Simulation summary

Task: estimate the r²SCAN+rVV10 result for the (0001) surface plane of rhombohedral BiSbS₃ [R3m, #160].
Answer: E_surf 0.15 J m⁻²

Q: What does PBEsol give for the (021) surface plane of monoclinic Ta₃ZnS₆ [P2₁/m, #11]?
A: The E_surf is 0.54 J m⁻².

Task: estimate the r²SCAN result for the (001) surface plane of monoclinic La₅K₇H₂O₁₀ [C2/m, #12] (remark: may be polar).
Answer: E_surf 0.57 J m⁻²

Task: estimate the r²SCAN result for the (100) surface plane of tetragonal Ag₂BaGeS₄ [I4̄2m, #121].
Answer: E_surf 0.36 J m⁻²

Q: What does r²SCAN+rVV10 give for the (001) surface plane of tetragonal Al₅Ga₂Ru₆Li₄ [I4/mmm, #139]?
A: The E_surf is 0.55 J m⁻².

Task: estimate the r²SCAN+rVV10 result for the (101̄0) surface plane of hexagonal actinium iodide [P6̄, #174].
Answer: E_surf 0.09 J m⁻²

Task: estimate the r²SCAN result for the (100) surface plane of tetragonal indium phosphate [I4₁/amd, #141].
Answer: E_surf 0.66 J m⁻²

Q: What does r²SCAN give for the (110) surface plane of ferroelectric orthorhombic zirconia?
A: The E_surf is 1.63 J m⁻².
Measurements on ZrO2 (amorphous) find a mean surface energy of 0.5 J/m² (surface in air, drop solution calorimetry).

Task: estimate the r²SCAN result for the (111) surface plane of cubic PtNiMg₂ [Fm3̄m, #225].
Answer: E_surf 1.49 J m⁻²

Q: What does r²SCAN give for the (114) surface plane of tetragonal Ni₂AcAs₂ [I4/mmm, #139] (without spin polarization) (remark: perhaps lowered by a distortion)?
A: The E_surf is 0.87 J m⁻².

Q: What does r²SCAN give for the (110) surface plane of cubic Ru₂ZrMg [Fm3̄m, #225]?
A: The E_surf is 2.02 J m⁻².

Task: estimate the r²SCAN+rVV10 result for the (110) surface of CuBe2GaTe4 [I-4].
Answer: E_surf 0.62 J m⁻²

Q: What does r²SCAN give for the (310) surface of Ta3B2 [P4/mbm]?
A: The E_surf is 3.68 J m⁻².

Task: estimate the r²SCAN result for the (001) surface of YHfF7 [P21].
Answer: E_surf 0.33 J m⁻²

Task: estimate the r²SCAN result for the (100) surface plane of monoclinic PdRhBa₂ [Cm, #8].
Answer: E_surf 0.53 J m⁻²

Q: What does r²SCAN give for the (211) surface plane of chalcopyrite-ordered In₀.₅Ga₀.₅As?
A: The E_surf is 0.77 J m⁻².

Q: What does r²SCAN give for the (361) surface plane of orthorhombic Sn₃ZrO₈ [Pmmm, #47]?
A: The E_surf is 1.65 J m⁻².

Task: estimate the r²SCAN result for the (101̄2) surface plane of hexagonal Ir₇Ta [P6̄m2, #187].
Answer: E_surf 2.92 J m⁻²

Task: estimate the r²SCAN result for the (134̄1) surface plane of rhombohedral BeRu₇Ti₆ [R3̄, #148].
Answer: E_surf 2.93 J m⁻²

Task: estimate the r²SCAN+rVV10 result for the (101̄0) surface plane of trigonal ordered Mg₀.₈Cd₀.₂Te [P3m1, #156].
Answer: E_surf 0.41 J m⁻²

Q: What does r²SCAN give for the (01-13) surface of HfZnP2 [P3m1]?
A: The E_surf is 0.89 J m⁻².

Task: estimate the r²SCAN result for the (10-14) surface of CdZn3SeS3 [R3m].
Answer: E_surf 0.67 J m⁻²

Q: What does r²SCAN give for the (01-11) surface of Y2O2Se [P-3m1]?
A: The E_surf is 0.70 J m⁻².

Task: estimate the r²SCAN+rVV10 result for the (0001) surface plane of trigonal Mo₁₃PdS₂₆ [P3̄, #147].
Answer: E_surf 0.19 J m⁻²